DFT results

compound, space group, case, method, result
tetrataenite (FeNi), -, "(110) surface plane, film 5.2 angstroms in thickness", DFT-PBEsol, density of states within about 0.2 eV of the Fermi energy 1.028 states/eV per atom; spin polarisation in the vicinity of the Fermi level -57.97 %; maximum site-projected spin moment 2.923 μB
Au₂Pt₃Ag, C2, -, DFT (r2SCAN), a 4.922 Å; unit cell dimension b 8.566 Å; unit-cell parameter c 4.858 Å; ρ 18.49 g/cm3; ⟨dNN⟩ 2.790 Å; β angle of the conventional unit cell 107.6 degrees
Si₃GeO₈, C2, -, HSE06@PBE, computed maximum bandgap in the neighbourhood of the Fermi energy 6.831 eV; computed highest occupied to lowest unoccupied eigenvalue gap 6.831 eV
Al₂PAs, Cm, biaxial ε∥ = -3.6% in (11-20) ∥ {110}_cubic, DFT-PBEsol, a 6.581 Å; unit cell dimension b 4.048 Å; unit-cell parameter c 6.583 Å